Computed values

LAK on r2SCAN geometries gives an In atom (bonded to 5 O; 3.93 Å from the defect) at interstitial H (charge +1; as a hydroxyl; nearest metals Ga at 2.5 Å, In at 2.6 Å, In at 2.8 Å, Zn at 2.8 Å and Ga at 2.8 Å) in amorphous form of InGaZnO4 (remark: such values missed their lab check, which had only other elements; a learned potential made the glass) a ¹¹⁵In quadrupolar coupling constant C_Q of 438 MHz. HSE06 on r2SCAN geometries gives an In atom (bonded to 5 O; 3.60 Å from the defect) at interstitial H (charge +1; as a hydroxyl; nearest metals Zn at 2.4 Å, Zn at 2.5 Å, Zn at 2.6 Å, In at 2.8 Å and In at 3.6 Å) in amorphous InGaZnO_x (In/Ga/Zn molar ratio 4/2/3) (remark: such values missed their lab check, which had only other elements; a learned potential made the glass; includes a lasting rearrangement of the glass) a ¹¹⁵In quadrupolar coupling constant C_Q of -302 MHz. LAK on r2SCAN geometries predicts that an In atom (bonded to 5 O; 3.83 Å from the defect) at an O vacancy holding one H (charge +1; as H on metal; the missing O was bonded to 2 In, 1 Ga and 1 Zn; nearest metals Ga at 1.9 Å, In at 2.4 Å, In at 2.5 Å, Zn at 2.6 Å and In at 3.4 Å) in amorphous InGaZnO_x (In/Ga/Zn molar ratio 3/1/1) (remark: such values missed their lab check, which had only other elements; a learned potential made the glass) has a ¹¹⁵In quadrupolar coupling constant C_Q of -269 MHz. LAK on r2SCAN geometries predicts that an In atom (bonded to 4 O; 3.03 Å from the defect) at interstitial H (charge -1; as H on metal; nearest metals In at 1.7 Å, In at 2.0 Å, In at 3.0 Å, In at 3.1 Å and In at 3.1 Å) in amorphous form of In2O3 (remark: such values missed their lab check, which had only other elements; a learned potential made the glass; usually not the lowest form at this charge; includes a lasting rearrangement of the glass) has a ¹¹⁵In quadrupolar coupling constant C_Q of -159 MHz. LAK on r2SCAN geometries gives an In atom (with a share of the trapped electrons; neighbours O at 2.14, 2.20, 2.20, 2.23 and 2.31 Å; nearest metal Zn at 3.02 Å; 4.45 Å from the defect) at interstitial H (charge -1; as a hydroxyl; nearest metals Zn at 2.3 Å, Zn at 2.4 Å, In at 2.7 Å, Zn at 2.7 Å and Zn at 2.8 Å) in amorphous In-Zn oxide (In:Zn = 1:3) (remark: such values missed their lab check, which had only other elements; a learned potential made the glass; it may ionize in a larger cell; metals trap two of the electrons, and in HSE06 such forms are almost never as stable as charge +1) a ¹¹⁵In quadrupolar coupling constant C_Q of -140 MHz and a quadrupolar asymmetry parameter ηQ of 0.40. HSE06 on r2SCAN geometries predicts that an In atom (bonded to 5 O at 2.09 to 2.25 Å) in amorphous In-Ga oxide (In:Ga = 3:1) (defect-free, quenched sample 1) (remark: such values missed their lab check, which had only other elements; a learned potential made the glass) has a ¹¹⁵In quadrupolar coupling constant C_Q of 186 MHz. r2SCAN gives an In atom (bonded to 6 O; to 5 O without the defect; 3.35 Å from the defect) at interstitial H (charge -1; as a hydroxyl; nearest metals Ga at 2.3 Å, In at 2.4 Å, In at 2.6 Å, Zn at 2.7 Å and In at 2.9 Å) in amorphous InGaZnO_x (In/Ga/Zn molar ratio 2/1/2) (remark: such values missed their lab check, which had only other elements; a learned potential made the glass; metals trap two of the electrons, and in HSE06 such forms are almost never as stable as charge +1) a ¹¹⁵In quadrupolar coupling constant C_Q of -280 MHz and a quadrupolar asymmetry parameter ηQ of 0.79. r2SCAN gives an In atom (bonded to 5 O at 2.10 to 2.15 Å) in amorphous indium-zinc oxide (5:1 In:Zn) (non-defective cell, melt-quench realization 1) (remark: such values missed their lab check, which had only other elements; a learned potential made the glass) a ¹¹⁵In quadrupolar coupling constant C_Q of 170 MHz and a quadrupolar asymmetry parameter ηQ of 0.53. HSE06 on r2SCAN geometries predicts that an In atom (bonded to 4 O; 3.57 Å from the defect) at an O vacancy holding one H (charge +1; as H on metal; the missing O was bonded to 3 In; nearest metals In at 2.0 Å, In at 2.1 Å, In at 2.8 Å, In at 3.3 Å and In at 3.7 Å) in amorphous In-Zn oxide (In:Zn = 2:1) (remark: such values missed their lab check, which had only other elements; a learned potential made the glass) has a ¹¹⁵In quadrupolar coupling constant C_Q of -296 MHz. HSE06 on r2SCAN geometries gives an In atom (bonded to 5 O and 1 H; to 6 O without the defect; 2.10 Å from the defect) at an O vacancy holding two H (charge 0; as two H on metals; the missing O was bonded to 2 In and 1 Ga; nearest metals In at 1.8 Å, Ga at 2.1 Å, In at 2.4 Å, Ga at 3.1 Å and Zn at 3.4 Å) in amorphous InGaZnO_x (In/Ga/Zn molar ratio 3/1/2) (remark: such values missed their lab check, which had only other elements; a learned potential made the glass; includes a lasting rearrangement of the glass) a ¹¹⁵In quadrupolar coupling constant C_Q of -198 MHz. LAK on r2SCAN geometries predicts that an In atom (bonded to 5 O at 2.12 to 2.20 Å) in amorphous In-Ga-Zn oxide (In:Ga:Zn = 1:1:4) (defect-free, quenched sample 1) (remark: such values missed their lab check, which had only other elements; a learned potential made the glass) has a ¹¹⁵In quadrupolar coupling constant C_Q of 206 MHz. r2SCAN gives an In atom (bonded to 6 O; 3.07 Å from the defect) at interstitial H (charge -1; as a hydroxyl; nearest metals Ga at 2.4 Å, In at 2.8 Å, In at 3.0 Å, In at 3.1 Å and In at 3.1 Å) in amorphous In-Ga-Zn oxide (In:Ga:Zn = 10:1:1) (remark: such values missed their lab check, which had only other elements; a learned potential made the glass; metals trap two of the electrons, and in HSE06 such forms are almost never as stable as charge +1; includes a lasting rearrangement of the glass) a ¹¹⁵In quadrupolar coupling constant C_Q of 126 MHz and a quadrupolar asymmetry parameter ηQ of 0.51.